Calculated properties

We ran DFT (r2SCAN) on the point defect Cu_Zn (site 1 of 4) in ordered Mg₀.₃₇₅Hg₀.₁₂₅Zn₀.₅Te (#156) (1 out of 12) (remark: doubtful: the moment doesn't fit the electron count, so bands are partly filled on this k-mesh) and found that its net spin magnetization integrated over the cell is 0.553 μ_B and its maximum local spin moment is 0.102 μ_B.
When Fe₅Sb₂As₂ (#44) is calculated with DFT (r2SCAN), the ρ is 7.626 g/cm3, the average distance from each atom to its closest neighbor is 2.474 Å, the cell parameter a is 3.913 Å, the cell length b is 10.50 Å, the lattice parameter c is 7.126 Å and the Sb–neighbour distance averaged over the 7 closest atoms is 2.686 Å.
When the (110) surface of YHf4Co5 (P4/mmm) (8.9 Å film) is calculated with hybrid DFT (HSE06), the DOS within ~0.2 eV of E_F is 0.412 states/eV per atom, the electron spin polarization in an energy window around E_F is 16.33 % and the maximum local spin moment is 1.690 μ_B.
We ran hybrid DFT (HSE06) on TiNb7Al4C4 (P3m1) and found that its formation energy from the elements is -0.71 eV per atom.
When Li₄Mg₄BiAs₃ (#215) is calculated with DFT-PBEsol, the hole effective mass (harmonic mean over directions) is 0.216 m0, the Voigt–Reuss–Hill shear modulus is 32.55 GPa, the Hill Young's modulus E_H is 78.50 GPa, the largest normal-mode wavenumber at the simulation cell's Brillouin-zone center is 409.9 cm^-1, the ΔE_mix vs. F4̄3m LiMgAs and F4̄3m LiMgBi is 23.56 meV per atom and the VRH Poisson's ratio is 0.206.
We ran DFT-PBEsol on a (100) surface slab of HfZrCoAs (approximately 10 Å thick, indexed in the unit cell of the ordered structure) and found that its DOS within ~0.2 eV of E_F is 0.755 states/eV per atom.
We ran MS-PBEl on the point defect S_Cu⁰ in CuS₂ (#166) (24-atom cell, Cu-rich growth conditions) (remark: doubtful: it includes the strain energy of another functional's geometry) and found that its E_f is 2.95 eV.
We ran GW (G₀W₀@r2SCAN) on a neutral As-on-Al antisite (site 1 of 3) in GaAlAsSb (P1) (36-atom cell) (remark: doubtful: the step to a band edge, which was taken from another method's bands, may not hold here) and found that its calculated widest band gap in the vicinity of the Fermi level is 0.648 eV and its calculated highest occupied to lowest unoccupied eigenvalue gap is 0.648 eV.
When ZnCN2 (R-3m) is calculated with DFT-PBEsol, the lowest zone-center optical phonon frequency (negative if imaginary) is 180.1 cm^-1, the mean electronic dielectric constant ε_∞ is 4.975, the zero-frequency electronic refractive index (directional average) is 2.230 and the optical anisotropy Δn (n_e − n_o) is 0.863.
We ran BLYP on the point defect Au_Rh (next to 3 Ge and 8 Zn) in ordered RhZn₂Ge₀.₅Si₀.₅ (#187) (1 out of 8) (remark: doubtful: it includes the strain energy of another functional's geometry) and found that its substitutional energy is 1.64 eV.
When Ag₂SnSe₃ (#43) is calculated with MACE-MPA-0 (machine-learned potential), the B_0 is 38 GPa.
When ordered Cs₀.₇₅Rb₀.₂₅BrF (#38) is calculated with DFT (r2SCAN), the formation energy from the elements is -2.02 eV per atom.
We ran DFT (r2SCAN) on SnSi₅CGe₅ (#25) and found that its DOS within ~0.4 eV of E_F is 0.104 states/eV per atom.
We ran hybrid DFT (HSE06) on YWN₃ (#6) and found that its calculated widest band gap in the vicinity of the Fermi level is 1.917 eV and its calculated highest occupied to lowest unoccupied eigenvalue gap is 1.917 eV.
We ran hybrid DFT (HSE06) on BaAg₃Sb₂ (110) (#12) (film thickness 8.8 Å) and found that its vacuum work function is 3.51 eV.
We ran r2SCAN+rVV10 on the point defect B_C (site 7 of 8) in ordered Hf₀.₅Ti₀.₅C (#160) (12.5% B doping) and found that its DOS within ~0.4 eV of E_F is 0.157 states/eV per atom.
We ran DFT-PBEsol on ScCo₆Ge₄Si₂ (101̄1) (#191) (film thickness 3.7 Å) and found that its surface energy is 1.85 J m-2.
We ran DFT (r2SCAN) on the point defect In_Pd in PtPd₃Ga₄ (#146) (1 out of 12) (remark: doubtful) and found that its substitutional energy is 1.77 eV.
When a 2D sheet of CaTlTeI (#160) (2 ML) is calculated with r2SCAN+rVV10 (remark: doubtful), the IP is 6.16 eV.
We ran DFT (LDA) on LaScAl₂O₆ (100) (#44) (film thickness 10.6 Å) (remark: doubtful: the cells may differ in a second way, such as a distortion that only some of them made, so their differences needn't come from the stated change) and found that its IP is 5.94 eV.
We ran HISS on CoPtCu₂ (110) (#99) (film thickness 3.8 Å) (remark: doubtful: it includes the strain energy of another functional's geometry) and found that its surface energy is 1.72 J m-2.
When the point defect Ni_Li⁰ in LiNiF₃ (#148) (calculated in a cell of 40 atoms) is calculated with DFT-PBEsol (remark: doubtful: the moment doesn't fit the electron count, so bands are partly filled on this k-mesh), the net spin magnetization integrated over the cell is 1.447 μ_B and the maximum local spin moment is 1.546 μ_B.
We ran hybrid DFT (HSE06) on Ti₂NbSi₆ (#21) and found that its calculated band gap is 0.00 eV.
When Fe₈Au (#12) is calculated with hybrid DFT (HSE06), the magnetization M is 2.58 Bohr magnetons per atom.
When the point defect V_Ir⁰ (4-fold site) in La₂MnIr₃Si₄ (#115) (calculated in a cell of 30 atoms) is calculated with PBEsol+DMFT, the maximum PM-phase persistent d-shell moment is 3.249 μ_B and the largest instantaneous d-electron local moment is 3.457 μ_B.
We ran r2SCAN+D3(BJ) on the point defect In_Hf (site 2 of 4) in Hf₄SnS₃Se₇ (#156) (1 out of 12) (remark: doubtful) and found that its net spin magnetization integrated over the cell is 0.239 μ_B and its maximum local spin moment is 0.049 μ_B.
When Ni₅Ge (110) (#67) (film thickness 6.0 Å) is calculated with hybrid DFT (HSE06), the magnetization M is 0.66 Bohr magnetons per atom.
We ran BEEF-vdW on TaNb₆Ru₇ (110) (#12) (film thickness 8.5 Å) and found that its vacuum work function is 4.39 eV.
When Zr₄NbC₅ (#139) is calculated with r2SCAN+rVV10, the DOS within ~0.4 eV of E_F is 0.206 states/eV per atom.
We ran DFT-PBEsol on the point defect Bi_Zr in cubic MgZrF₆ (1 out of 4) and found that its substitutional energy is 9.12 eV.
When the point defect V_Si⁰ (next to 2 Hf, 6 Si and 4 Ti) in HfTi₃Ni₃Si₅ (#6) (calculated in a cell of 24 atoms) is calculated with DFT (r2SCAN), the DOS within ~0.4 eV of E_F is 0.661 states/eV per atom.
We ran PET-OMAD-S (machine-learned potential) on the point defect V_Cd⁰ (site 3 of 3) in ordered Cd₀.₆Zn₀.₄Se₀.₈Te₀.₂ (#8) (30-atom supercell, elemental reference states) and found that its E_f is 1.55 eV.